Sr2Ga2Ge (C2/m), neutral Sr interstitial, 30-atom cell; r2SCAN+D3(BJ)-ATM+SOC; density of states within about 0.4 eV of the Fermi level 0.330 states/eV per atom
CaMg2AsSb(11-20) surface (P3m1), 13.5 Å thick film; HSE06; surface energy 0.72 J/m2
Sc2BiSe (R-3m), (10-10) surface, 6.9 Å film; r²SCAN; mean distance to the nearest neighbour 2.723 Å; distance between the film's outermost nuclei 6.595 Å; shortest distance between two atoms 2.575 Å
B1 indium(II) selenide, sodium-for-indium substitution, on 1 of 16 sublattice sites; r²SCAN; substitution energy -1.71 eV
ZnAl2O4 spinel (Fd-3m), V substituting for Al, 1 in 8; HSE06; theoretical widest gap near the Fermi level 3.194 eV; theoretical gap between filled and empty levels 3.194 eV; net spin moment of the cell 2 μB; largest spin moment on one atom 1.647 μB
delafossite silver indium oxide, antimony-for-indium substitution, on 1 of 7 sublattice sites; r2SCAN+rVV10; substitution energy 2.00 eV
CaY2SnN (P4/mmm), neutral Ca-on-Y antisite, 30-atom cell, from the pure elements; HSE06 (remark: doubtful: it includes the strain energy of another functional's geometry); formation energy 0.14 eV
CeRuSi3(100) surface (I4mm), 6.2 Å thick film; r²SCAN; surface energy 1.49 J/m2
Cs2Pt3S4 (Fmmm), chlorine-for-sulfur substitution, on 1 of 16 sublattice sites; HSE06; theoretical gap between filled and empty levels 0.987 eV; net spin moment of the cell 1 μB; largest spin moment on one atom 0.224 μB
BeCd4Te5 (I-4); HSE06; theoretical widest gap near the Fermi level 1.976 eV; theoretical gap between filled and empty levels 1.976 eV
RbKMgH4 (I4mm); GGA-PBEsol; lowest optical phonon at the zone centre (negative if imaginary) 94.59 cm⁻¹
MgZr6N (P-1), hafnium-for-zirconium substitution (14-fold site), on 1 of 18 sublattice sites; r²SCAN; lattice constant a 5.277 Å; lattice constant b 5.852 Å; lattice constant c 5.933 Å; mean distance from the doped site to its nearest neighbour 2.241 Å; change in volume per atom -0.261 %
TaNbCo (Fmmm); r²SCAN; density of states within about 0.4 eV of the Fermi level 0.903 states/eV per atom
MoRu4Ni3 (Pmm2); GGA-PBEsol; formation energy 0.10 eV/atom
Cs2RuO2Cl4 (I4/mmm); MS-PBEl; theoretical band gap 2.00 eV
Zr2RhAu6(010) surface (C2/m), 5.8 Å thick film; GGA-PBEsol; density of states within about 0.2 eV of the Fermi level 0.590 states/eV per atom
MgCdHgS3 (Imm2); PET-OMat-S (machine-learned potential); bulk modulus 53 GPa
WMo (R3), neutral O interstitial, 32-atom cell; r²SCAN; largest shift of a host atom 0.263 Å
ScZn2Ga (P4/mmm), In substituting for Ga, 1 in 8; GAM; density of states within about 0.4 eV of the Fermi level 0.562 states/eV per atom
BaCu2Al3 (Cmcm); r²SCAN; lattice constant a 10.90 Å; lattice constant b 8.101 Å; lattice constant c 5.179 Å
Rh2PdSb (I4/mmm), nickel-for-rhodium substitution, on 1 of 16 sublattice sites; PET-OMat-S (machine-learned potential); substitution energy 0.17 eV
Ag2Cu (P4/nmm); rMS-RPBEl (remark: doubtful: it includes the strain energy of another functional's geometry); formation energy 0.05 eV/atom
ScPdSi(11-20) surface (P-6m2), 8.4 Å thick film; r2SCAN+SOC; surface energy 1.76 J/m2
Pd2MnTe4 (I41/amd), selenium-for-tellurium substitution, on 1 of 16 sublattice sites; vdW-DF-cx; density of states within about 0.4 eV of the Fermi level 0.659 states/eV per atom; spin polarisation near the Fermi level -12.01 %; net spin moment of the cell 10.35 μB; largest spin moment on one atom 3.414 μB